Computed values

Task: estimate the DFT (r2SCAN) result for an O atom (bonded to 1 Ga and 2 Zn; 2.74 Å from the defect) at interstitial H (charge +1; as a hydroxyl; nearest metals Zn at 2.3 Å, Ga at 2.5 Å, Ga at 2.6 Å, Zn at 2.7 Å and Ga at 3.1 Å) in amorphous In-Ga-Zn oxide (In:Ga:Zn = 1:3:6) (remark: such values missed their lab check; a learned potential made the glass).
Answer: nuclear quadrupole coupling constant C_Q of ¹⁷O 5.07 MHz and quadrupolar asymmetry parameter ηQ 0.75

Q: What does DFT (r2SCAN) give for an O atom (bonded to 1 In, 1 Ga and 2 Zn; 2.82 Å from the defect) at interstitial H (charge +1; as a hydroxyl; nearest metals Ga at 2.6 Å, Ga at 2.6 Å, In at 2.7 Å, Zn at 2.8 Å and Ga at 2.8 Å) in amorphous In-Ga-Zn-O (In:Ga:Zn = 2:3:1) (remark: such values missed their lab check; a learned potential made the glass; includes a lasting rearrangement of the glass)?
A: The nuclear quadrupole coupling constant C_Q of ¹⁷O is 2.37 MHz and the quadrupolar asymmetry parameter ηQ is 0.76.

Q: What does DFT (r2SCAN) give for an O atom (bonded to 2 Ga and 2 Zn; 2.99 Å from the defect) at an O vacancy holding one H (charge -1; as H on metal; the missing O was bonded to 2 Ga and 1 Zn; nearest metals Ga at 1.9 Å, Zn at 2.1 Å, Ga at 2.6 Å, Zn at 3.0 Å and Zn at 3.1 Å) in amorphous Ga-Zn oxide (Ga:Zn = 1:1) (remark: such values missed their lab check; a learned potential made the glass; metals trap two of the electrons; the sign means little, as η is near 1)?
A: The nuclear quadrupole coupling constant C_Q of ¹⁷O is 2.39 MHz and the quadrupolar asymmetry parameter ηQ is 0.96.

Q: What does LAK on r2SCAN geometries give for an O atom (bonded to 2 Ga and 1 Zn; 2.54 Å from the defect) at interstitial H (charge -1; as a hydroxyl; nearest metals Zn at 2.4 Å, Ga at 2.4 Å, Ga at 2.4 Å, Zn at 2.5 Å and Ga at 2.6 Å) in amorphous Ga-Zn oxide (Ga:Zn = 2:1) (remark: such values missed their lab check; a learned potential made the glass; metals trap two of the electrons; includes a lasting rearrangement of the glass)?
A: The nuclear quadrupole coupling constant C_Q of ¹⁷O is 3.68 MHz.

Q: What does DFT (r2SCAN) give for an O atom (bonded to 2 In and 2 Ga; 2.96 Å from the defect) at interstitial H (charge +1; as a hydroxyl; nearest metals Ga at 2.3 Å, In at 2.6 Å, Ga at 2.7 Å, In at 2.9 Å and In at 2.9 Å) in amorphous InGaO_x (In/Ga = 1/5) (remark: such values missed their lab check; a learned potential made the glass)?
A: The nuclear quadrupole coupling constant C_Q of ¹⁷O is -4.36 MHz and the quadrupolar asymmetry parameter ηQ is 0.18.

Task: estimate the DFT (r2SCAN) result for an O atom (bonded to 1 In and 3 Zn at 1.93 to 2.12 Å) in amorphous In-Ga-Zn-O (In:Ga:Zn = 2:1:3) (pristine structure from quench run 6) (remark: such values missed their lab check; a learned potential made the glass).
Answer: nuclear quadrupole coupling constant C_Q of ¹⁷O 1.07 MHz and quadrupolar asymmetry parameter ηQ 0.88

Q: What does DFT (r2SCAN) give for an O atom (bonded to 1 In and 4 Zn at 1.93 to 2.33 Å) in amorphous InZnO_x (In/Zn = 1/5) (pristine structure from quench run 3) (remark: such values missed their lab check; a learned potential made the glass)?
A: The nuclear quadrupole coupling constant C_Q of ¹⁷O is -1.56 MHz and the quadrupolar asymmetry parameter ηQ is 0.64.

Task: estimate the LAK on r2SCAN geometries result for an O atom (bonded to 1 In and 3 Zn; 2.97 Å from the defect) at interstitial H (charge -1; as H on metal; nearest metals Zn at 1.7 Å, In at 1.9 Å, In at 2.7 Å, In at 3.1 Å and In at 3.2 Å) in amorphous InZnO_x (In/Zn = 2/1) (remark: such values missed their lab check; a learned potential made the glass; usually not the lowest form at this charge; the sign means little, as η is near 1).
Answer: nuclear quadrupole coupling constant C_Q of ¹⁷O -2.51 MHz

Task: estimate the HSE06 on r2SCAN geometries result for an O atom (bonded to 1 In, 1 Ga and 1 Zn; 2.87 Å from the defect) at interstitial H (charge -1; as H on metal; nearest metals Zn at 1.7 Å, In at 1.8 Å, In at 2.6 Å, In at 3.3 Å and Ga at 3.7 Å) in amorphous In-Ga-Zn-O (In:Ga:Zn = 3:2:1) (remark: such values missed their lab check; a learned potential made the glass; usually not the lowest form at this charge).
Answer: nuclear quadrupole coupling constant C_Q of ¹⁷O 5.16 MHz

Task: estimate the HSE06 on r2SCAN geometries result for an O atom (neighbours Ga at 1.84 Å (which has 4 O), Zn at 1.97 Å (4 O), In at 2.08 Å (3 O); 2.93 Å from the defect) at an O vacancy with one H 3.5 Å away (charge -1; as H on metal; the missing O was bonded to 1 In and 3 Zn; the metals nearest to the vacant site are In at 1.6 Å, In at 1.8 Å, Zn at 2.0 Å, Zn at 3.6 Å and In at 3.9 Å) in a-InGaZnO4 (cooling rate 270 K/ps) (remark: such values missed their lab check; a learned potential made the glass; metals trap two of the electrons, and in HSE06 such forms are almost never as stable as charge +1; includes a lasting rearrangement of the glass).
Answer: nuclear quadrupole coupling constant C_Q of ¹⁷O 5.24 MHz and quadrupolar asymmetry parameter ηQ 0.52

Task: estimate the LAK on r2SCAN geometries result for an O atom (bonded to 1 In, 2 Ga and 1 Zn; to 2 In and 1 Zn without the defect; 2.91 Å from the defect) at interstitial H (charge -1; as a hydroxyl; nearest metals Ga at 2.4 Å, Zn at 2.5 Å, In at 2.6 Å, Zn at 2.8 Å and Zn at 2.8 Å) in amorphous In-Ga-Zn oxide (In:Ga:Zn = 1:3:2) (remark: such values missed their lab check; a learned potential made the glass; metals trap two of the electrons, and in HSE06 such forms are almost never as stable as charge +1).
Answer: nuclear quadrupole coupling constant C_Q of ¹⁷O 3.30 MHz

Task: estimate the HSE06 on r2SCAN geometries result for an O atom (bonded to 3 Ga; to 2 Ga without the defect; 2.98 Å from the defect) at an O vacancy (charge +2; the missing O was bonded to 3 Ga; nearest metals Ga at 2.1 Å, Ga at 2.6 Å, Ga at 2.7 Å, Ga at 2.9 Å and Ga at 3.8 Å) in amorphous GaZnO_x (Ga/Zn = 5/1) (remark: such values missed their lab check; a learned potential made the glass; includes a lasting rearrangement of the glass).
Answer: nuclear quadrupole coupling constant C_Q of ¹⁷O 6.44 MHz

Q: What does HSE06 on r2SCAN geometries give for an O atom (bonded to 4 In at 2.13 to 2.32 Å) in amorphous In-Zn oxide (In:Zn = 5:1) (defect-free, quenched sample 5) (remark: such values missed their lab check; a learned potential made the glass)?
A: The nuclear quadrupole coupling constant C_Q of ¹⁷O is -3.52 MHz.

Q: What does HSE06 on r2SCAN geometries give for an O atom (bonded to 2 In and 1 Zn; to 3 In and 1 Zn without the defect; 2.80 Å from the defect) at an O vacancy with one H 2.4 Å away (charge -1; as H on metal; the missing O was bonded to 1 In and 2 Zn; the metals nearest to the vacant site are Zn at 1.5 Å, Zn at 1.6 Å, In at 2.4 Å, Zn at 2.8 Å and Zn at 2.9 Å) in amorphous In-Ga-Zn oxide (In:Ga:Zn = 5:1:6) (remark: such values missed their lab check; a learned potential made the glass; it may ionize in a larger cell; metals trap two of the electrons, and in HSE06 such forms are almost never as stable as charge +1; the sign means little, as η is near 1)?
A: The nuclear quadrupole coupling constant C_Q of ¹⁷O is 2.35 MHz.

Task: estimate the DFT (r2SCAN) result for an O atom (bonded to 3 In and 1 Zn at 2.11 to 2.30 Å) in amorphous In-Ga-Zn oxide (In:Ga:Zn = 5:1:3) (defect-free, quenched sample 5) (remark: such values missed their lab check; a learned potential made the glass).
Answer: nuclear quadrupole coupling constant C_Q of ¹⁷O 3.32 MHz and quadrupolar asymmetry parameter ηQ 0.56

Q: What does DFT (r2SCAN) give for an O atom (bonded to 3 In and 1 Zn; 3.77 Å from the defect) at an O vacancy (charge +2; the missing O was bonded to 2 In and 2 Zn; nearest metals In at 2.4 Å, In at 2.5 Å, Zn at 2.5 Å, Zn at 2.9 Å and Zn at 2.9 Å) in amorphous InZnO_x (In/Zn = 1/3) (remark: such values missed their lab check; a learned potential made the glass)?
A: The nuclear quadrupole coupling constant C_Q of ¹⁷O is 3.37 MHz and the quadrupolar asymmetry parameter ηQ is 0.62.